Calculated properties

beta-ferrous molybdate in C2/m, monoclinic / r²SCAN+U+rVV10 / volume 14 Å³ per atom
Ti<sub>10</sub>GeSb<sub>6</sub> in P-31m / DFT (r2SCAN) / volume 18 Å³ per atom
ordered Ba<sub>0.5</sub>Sr<sub>0.5</sub>TiO<sub>3</sub> in P4/mmm / r²SCAN+U / volume 12 Å³ per atom
LiAl3P2Se2 in P-4m2 / DFT (r2SCAN) / volume 22 Å³ per atom
Bi<sub>3</sub>InSe<sub>6</sub> in R3m / rev-vdW-DF2 / volume 28 Å³ per atom
Li<sub>3</sub>FeCr<sub>2</sub>O<sub>6</sub> in C2/m / r²SCAN+U / volume 9 Å³ per atom
CsCrV2O7 in P2/c / DFT (r2SCAN) / volume 13 Å³ per atom
Ba<sub>2</sub>Sc<sub>2</sub>O<sub>5</sub> in Pbam / DFT (r2SCAN) / volume 16 Å³ per atom
SiSe in Cmc2<sub>1</sub> / r²SCAN+rVV10 / volume 24 Å³ per atom
FeCo<sub>4</sub>Ga<sub>5</sub> in P4/mmm / DFT (r2SCAN) / volume 12 Å³ per atom
Ti<sub>4</sub>WC<sub>4</sub> in I4/m / DFT (PBEsol) / volume 11 Å³ per atom
Ca<sub>7</sub>Hf(BO<sub>3</sub>)<sub>6</sub> in R-3 / DFT (r2SCAN) / volume 12 Å³ per atom